{"compound": "the reaction HF* + O* → OH* + F* on Rh(100)", "method": "RPBE//rev-vdW-DF2", "remark": "not checked against measurements", "ΔrE for separately adsorbed species [eV]": -0.36}
{"compound": "reaction Mo(CH2CHCH2)Cp(CO)2* + H* → MoCp(CO)2* + CH3CHCH2* on Mo(111)", "method": "r2SCAN+rVV10//rev-vdW-DF2", "remark": "this method puts whole depositions too far uphill", "ΔrE for separately adsorbed species [eV]": -0.35}
{"compound": "porous OSG (SiCOH) network of composition Si27C18O45H54 with three Si atoms for every two methyl groups", "system": "reaction Si-CH3 + CH3OH → Si-OCH3 + CH4 of one molecule with one Si-CH3 bond, for one 1.85 Å Si–C bond selected for low product energy, attacked Si coordinated by 3 O and 1 C, leaving C by 3 H and 1 Si, at 111°, 111° and 112° to the breaking bond", "method": "PBE0-D3(BJ) on r2SCAN+rVV10 geometries", "remark": "the same calculation in r2SCAN+rVV10 missed its lab check on reaction energies; the glass is a bond-switching model", "reaction energy (relative to the gas-phase molecule and pristine glass, by-product in the gas phase, negative if exothermic) [eV]": -1.18}
{"compound": "transfer of C2H5 from the Zn(Me-amd)(C2H5) adsorbate onto the Ni(111) surface, leaving Zn(Me-amd)*", "system": "Me-amd: N,N'-dimethylacetamidinate", "method": "r2SCAN+rVV10//rev-vdW-DF2", "remark": "this method puts whole depositions too far uphill", "ΔrE for separately adsorbed species [eV]": 0.13}
{"compound": "the reaction SiH3Cl* → SiH3* + Cl* on Si-terminated PtSi(011) (axes b < a < c) precovered with 3.8 CH2CHCH2 per nm²", "system": "1.58 nm² cell", "method": "optB88-vdW//rev-vdW-DF2", "remark": "not checked against measurements", "ΔrE for separately adsorbed species [eV]": -0.95}
{"compound": "a-Si3N4 surface at coverages of 4.3 nm⁻² for NH2 and 4.3 nm⁻² for NH", "system": "etch step (*N)3Si(NH2) + HF(g) → (*N)2SiF(NH2) + *NH (HF breaking the Si-N back bond, with a neighbouring group of the surface as the proton's relay), reacting Si initially has N nearest neighbors at 1.72, 1.75, 1.77 and 1.77 Å and loses its bond to the one at 1.77 Å, 1.16 nm² cell", "method": "RPBE//r2SCAN+rVV10", "remark": "not checked against measurements; its edge-sharing tetrahedra may be unusually reactive; one patch of a glass that a learned potential made; one site of one small amorphous model; the surface is metastable, as it has a lower form", "energy change on forming the product from the separated reactants [eV]": -0.61}
{"compound": "amorphous La2Si2O7", "system": "reaction La-O + H2S → La-SH + H-O of one molecule with one La-O bond, at one 2.51 Å bond picked as typical, with the attacked La bonded to 8 O, and the leaving O to 1 Si and 3 La at angles of 103°, 106° and 118° to the bond", "method": "rev-vdW-DF2 on r2SCAN+rVV10 geometries", "remark": "the same calculation in r2SCAN+rVV10 missed its lab check on reaction energies; a learned potential made the glass; other bonds change too; the search is unsure in glasses with a metal; the molecule splits at another bond first; the attacked bond doesn't fully break; counted from a lower form of the glass", "E(product) − E(empty glass) − E(free molecule) [eV]": 0.94}
{"compound": "SiClN(C(CH3)(NCH3))(CH3)* → SiN(C(CH3)(NCH3))(CH3)* + Cl* step on NiSi(010) (Ni/Si termination, axes b < a < c)", "method": "RPBE//rev-vdW-DF2", "remark": "not checked against measurements", "ΔrE for separately adsorbed species [eV]": -0.51}
{"compound": "α-cristobalite SiO2(101) with a single-silanol density of 4.9 × 10^14 cm⁻²", "system": "etch step (*O)3Si(OH) + HF(g) + NH3(g) → (*O)3SiF + H2O(g) + NH3(g) (HF replacing OH, with NH3 as the proton's relay), surface area of 1.63 nm² per cell", "method": "RPBE//r2SCAN+rVV10", "remark": "not checked against measurements", "reaction energy from the separated reactants to the separated products [eV]": -0.43, "reaction energy with products still adsorbed, relative to the separated reactants [eV]": -0.96, "energy change on desorption of both gaseous products [eV]": 0.52}
{"compound": "reaction Ti(CH3CH(CH2)O)(CH3CH(CH3)O)* → Ti(CH3CH(CH3)O)* + CH3CH(CH2)O* on Si/Ti-terminated Ti5Si3(0001)", "method": "r2SCAN+rVV10//rev-vdW-DF2", "remark": "this method puts whole depositions too far uphill; run without spin, with rev-vdW-DF2's change with spin added; the program warned about an electronic state", "ΔrE for separately adsorbed species [eV]": 0.50}
{"compound": "Co(CH2CHCH)(CO)3* → Co(CO)3* + CH2CHCH* on Co/Si-terminated CoSi2(110)", "method": "RPBE//rev-vdW-DF2", "remark": "this method puts whole depositions too far uphill", "ΔrE for separately adsorbed species [eV]": -1.53}
{"compound": "bond-breaking step Al(CH3)2I* → Al(CH3)I* + CH3* on η2-CuAl(001) (b < c < a) terminated in Al/Cu", "method": "rev-vdW-DF2", "remark": "this method puts whole depositions too far uphill", "ΔrE for separately adsorbed species [eV]": -0.08}